{"formula": "HfTiS4", "sg": "P2/m", "case": "sheet, 1 layer", "xc": "SCAN", "CBM depth below vacuum [eV]": 5.69}
{"formula": "GeSb2Se2Te2", "case": "neutral Ge vacancy in a sheet, 28-site supercell", "xc": "GGA-PBE", "remark": "doubtful", "CBM depth below vacuum [eV]": 5.04}
{"formula": "(010) Cd3SeTe2 surface", "sg": "Imm2", "case": "slab thickness = 20.2 Å", "xc": "HSE06@PBE", "CBM depth below vacuum [eV]": 4.20}
{"formula": "aurous bromide", "case": "atomically thin sheet", "xc": "DFT-LDA", "CBM depth below vacuum [eV]": 3.06}
{"formula": "GaAlSbBi", "case": "film with its surfaces parallel to the (11-20) planes, approximately 9 Å thick, indexed in the ordered unit cell, with As on the outermost Bi sites", "xc": "HSE06@PBE", "CBM depth below vacuum [eV]": 3.79}
{"formula": "In4Ga2Se5S", "sg": "Cm", "case": "atomically thin sheet, 2-layer", "xc": "DFT-LDA", "remark": "doubtful", "CBM depth below vacuum [eV]": 4.73}
{"formula": "SiGe", "sg": "R-3m", "case": "(11-20) surface, 7.9 Å film, hydrogen-capped", "xc": "GGA-PBE", "CBM depth below vacuum [eV]": 3.50}
{"formula": "Ga3Te2Se", "sg": "C2/m", "case": "sheet, 2 layers", "xc": "PBE+D3(BJ)", "CBM depth below vacuum [eV]": 3.75}
{"formula": "(11-20) ordered AlP0.5As0.5 surface", "sg": "P3m1", "case": "slab thickness = 7.9 Å", "xc": "HSE06 hybrid DFT", "CBM depth below vacuum [eV]": 3.68}
{"formula": "rhombohedral bismuth(III) iodide", "case": "atomically thin sheet, 1 ML", "xc": "DFT-LDA", "CBM depth below vacuum [eV]": 4.32}
{"formula": "(001) calcium magnesium silicide surface", "sg": "Pnma", "case": "slab thickness = 16.5 Å", "xc": "r²SCAN+D3(BJ)", "CBM depth below vacuum [eV]": 2.38}
{"formula": "MgCdCl4", "sg": "C2/m", "case": "sheet, 1 layer", "xc": "PBE+D3(BJ)", "CBM depth below vacuum [eV]": 3.67}